{"compound": "m-ZrO2", "system": "interstitial O complexed with a substitutional Cl impurity at the O site, charge -2, spin 1/2, on the O site with 3 Zr at a mean 2.09 Å, about C1 symmetry, nucleus: Zr with 6 O at 2.11 to 2.28 Å and 1 Cl at 2.48 Å, with the most spin", "method": "DD-PBE0 on HSE06 geometries", "remark": "hardly checked against measurements for such a metal; much of the isotropic part may be the PAW potential's error; the isotropic part is numerically unsure by about 3 MHz; the orbital term is left out, and may be large; the isotropic part lacks core polarization", "isotropic component of the ⁹¹Zr hyperfine tensor [MHz]": 77.8}